Computed values

amorphous In-Ga-Zn oxide (In:Ga:Zn = 1:3:6), Zn atom (bonded to 5 O at 1.93 to 2.43 Å), defect-free, quenched sample 3; HSE06 on r²SCAN geometries (remark: such values missed their lab check; a learned potential made the glass); quadrupole coupling C_Q of ⁶⁷Zn: -24.5 MHz